Calculated properties

monoclinic hafnium dioxide, hafnium-site tin complexed with oxygen-site nitrogen, charge 0, spin 1/2, on the O site with 3 Hf at a mean 2.08 Å, about C1 symmetry, nucleus: O with 4 Hf at 2.14 to 2.25 Å, 3.0 Å from the atom with the most spin; r2SCAN on HSE06 geometries (remark: this charge is never the stable one); quadrupole coupling eQVzz/h of ¹⁷O -0.79 MHz; net spin on the atom (in its Voronoi cell) 0.014 electrons
monoclinic zirconium oxide, oxygen-site nitrogen complexed with oxygen-site chlorine, charge -1, spin 1/2, on the O site with 4 Zr at a mean 2.21 Å and the O site with 3 Zr at a mean 2.09 Å, about C1 symmetry, nucleus: O with 4 Zr at 2.15 to 2.28 Å, 3.75 Å from the atom with the most spin; DD-PBE0 on HSE06 geometries (remark: the sign means little, as η is near 1); quadrupole coupling eQVzz/h of ¹⁷O -0.47 MHz